Computed values

Formula	Space group	Theory	Remark	Result
LaFCl2	R3m	PBEsol+D3	doubtful: it relaxed to a cell whose proportions differ from the given one's by over 8%	theoretical band gap 4.0 eV
Ca2CrO3Cl	P4/nmm	HSE06+D3(BJ)	doubtful	harmonic mean of the directional hole effective masses 4.284 mₑ
MgAu2SiS2TeSe	Cc	HSE	-	theoretical band gap 0.0 eV
AlInS3	R3m	HSE06+D3	-	volume per atom 22 Å^3/atom